PW91 predicts that Cu3Au-type Ag$_3$Au (remark: doubtful: it includes the strain energy of another functional's geometry) has a mixing energy relative to Au and Ag in the Fm-3m structure of -45.75 meV per atom.
MACE-MPA-0 (machine-learned potential) gives L12-ordered AgAu$_3$ a mixing energy relative to Au and Ag in the Fm-3m structure of -41.19 meV per atom.